formula  symmetry  method  in-plane effective electron mass m*<sub>e</sub>,∥ [m0]  electron effective mass for density of states calculations [m0]  conduction band effective density of states N<sub>c</sub> at room temperature [cm^-3]  gap to the next-higher conduction band [eV]  m<sub>h</sub> [m0]  hole mass m<sub>h</sub> along the layers [m0]
Sb5O7I  P21/c  r²SCAN+rVV10  1.0  2.5  1e+20  0.00  1.6  8.0